Formula  Symmetry  Case  Functional  Remark  Result
As2BiGa2In  P3m1  -  GGA-PBEsol  doubtful  N(E) within ~0.4 eV of E_F 0.171 states/eV per atom
C2HfSi  R3m  Bi at the Hf position (Bi_Hf), under +2.25% of biaxial strain in the (0001) plane (on the ordered crystal's own axes), 1 in 7  GGA-PBE  -  unit cell dimension a 3.384 Å; c-axis lattice parameter 16.80 Å; mean distance between the dopant and its 4 nearest neighbours 2.297 Å; volumetric strain based on volume per atom 1.266 %